{"formula": "rhombohedral Sn2AsS", "sg": "R-3m, no. 166", "case": "compare: mixture", "xc": "RPBE against the same mixture", "RPBE energy relative to the mixture of competing phases [meV/atom]": 89}
{"formula": "hexagonal Na3As", "sg": "P6_3/mmc, no. 194", "lab value": "density 2.36 g/cm³", "xc": "r²SCAN+rVV10", "mass per unit volume [g/cc]": 2.45, "energy relative to the most stable decomposition products [meV/atom]": -240, "atomisation energy per atom [eV atom⁻¹]": 2.16}
{"formula": "Th2InH4", "sg": "I4/mcm", "xc": "r2SCAN", "mass per unit volume [g/cc]": 9.75, "energy relative to the most stable decomposition products [meV/atom]": 2, "atomisation energy per atom [eV atom⁻¹]": 3.93, "DOS(E_F) [per eV per atom]": 0.19}
{"formula": "monoclinic K2TlAsS3", "sg": "Cm, no. 8", "xc": "r²SCAN+rVV10", "ΔH_f [eV atom⁻¹]": -0.86}